Simulation summary

Pd(O$_2$)F$_2$ (P-1) by r²SCAN+rVV10 → layer-to-layer distance in the crystal 4.32 angstrom, shortest interatomic distance between layers 2.78 angstrom
Ba$_3$ZnIn (Cmcm) by r²SCAN+rVV10 → layer-to-layer distance in the crystal 11.66 angstrom, shortest interatomic distance between layers 4.70 angstrom
RhBi$_3$Te (P2$_1$/m) by r²SCAN+rVV10 → layer-to-layer distance in the crystal 8.24 angstrom, shortest interatomic distance between layers 3.53 angstrom
RhTiTe$_4$ (C2/m) by r²SCAN+rVV10 → layer-to-layer distance in the crystal 6.83 angstrom, shortest interatomic distance between layers 4.01 angstrom
CoSe (P4/nmm) by r²SCAN+rVV10 → layer-to-layer distance in the crystal 5.45 angstrom, shortest interatomic distance between layers 3.63 angstrom
BaSr3Pd (Cmmm) by r²SCAN+rVV10 → layer-to-layer distance in the crystal 6.26 angstrom, shortest interatomic distance between layers 4.31 angstrom
SrCa$_3$Pt (Pmn2$_1$) by r²SCAN+rVV10 → layer-to-layer distance in the crystal 7.04 angstrom, shortest interatomic distance between layers 4.05 angstrom
vanadium trifluoride oxide (VOF$_3$) (P2$_1$/c) by r²SCAN+rVV10 → layer-to-layer distance in the crystal 5.48 angstrom, shortest interatomic distance between layers 2.88 angstrom
LiTiCl$_4$ (P2/m) by r²SCAN+U+rVV10 → layer-to-layer distance in the crystal 5.79 angstrom, shortest interatomic distance between layers 3.60 angstrom
Cu$_2$Sb$_2$S$_5$ (C2/m) by r²SCAN+rVV10 → layer-to-layer distance in the crystal 8.31 angstrom, shortest interatomic distance between layers 3.39 angstrom
Ni$_2$CuBi$_4$ (Cmcm) by r²SCAN+rVV10 → layer-to-layer distance in the crystal 6.36 angstrom, shortest interatomic distance between layers 3.59 angstrom
HfTe3 (P21/m) by r²SCAN+rVV10 → layer-to-layer distance in the crystal 10.09 angstrom, shortest interatomic distance between layers 4.17 angstrom